DFT results

Formula & Space group & Case & Theory & Remark & Result \\
\hline
Al2 Co1 Pt1 & P4/mmm, #123 & Fe-for-Co substitution, sublattice concentration 1/8 & PBEsol & - & lattice constant a 2.961 Å; lattice constant c 5.851 Å; mean distance from the doped site to its 8 nearest neighbours 2.476 Å; change in volume per atom -0.119 % \\
Pt1 Si2 Ti1 & - & slab cut parallel to the (010) plane, about 9 Å thick, orientation given in the ordered crystal's axes, with aluminum in place of the outermost silicon & PBE & - & work function 4.51 eV \\
monoclinic Ga2O3 & - & (100) facet, 6.0 Å thick film & PBEsol & - & mean distance to the nearest neighbour 1.864 Å; distance between the film's outermost nuclei 4.096 Å; shortest distance between two atoms 1.849 Å \\
Br1 N1 Na2 & P-6m2, #187 & - & PBEsol & - & lattice constant a 3.980 Å; lattice constant c 12.03 Å \\
As2 Ga1 In1 & P3m1, #156 & neutral In on the As site (next to 3 Ga and 1 In), supercell of 36 atoms & HSE06 & doubtful & net spin moment of the cell 0.000 μB \\
CoNiGeSi3 & R3m & (11-20) surface, 7.7 Å film & LDA & - & computed band gap 0.00 eV \\
HfZrMo2S8 & Pm & - & PBE+D3(BJ) & - & energy of mixing from ZrMoS4 and HfMoS4 in the R3m structure 0.119 meV/atom \\
Ca1 Pb1 S2 & R-3m, #166 & As-for-S substitution, sublattice concentration 1/14 & PBEsol & - & lattice constant a 4.078 Å; lattice constant c 20.27 Å; mean distance from the doped site to its 6 nearest neighbours 2.907 Å; change in volume per atom 0.386 % \\
pyrochroite H2MnO2 & P-3m1, #164 & atomically thin sheet, 3-layer slab & HSE06 & not the ground state & electron affinity 1.38 eV \\
Hf1 N3 Zr2 & P-3m1, #164 & - & PET-OMAD-S (machine-learned potential) & - & lowest optical phonon at the zone centre (negative if imaginary) 122.8 cm⁻¹ \\
Ta & - & slab cut parallel to the (001) plane, around 10 angstroms thick, outermost tantalum swapped out for tungsten & optB86b-vdW & - & work function 4.28 eV \\
Cu2 La1 Si2 & I4/mmm, #139 & (100) facet, 4.2 Å thick film & PET-MAD-S 1.6 (machine-learned potential) & - & surface energy 1.46 J/m2 \\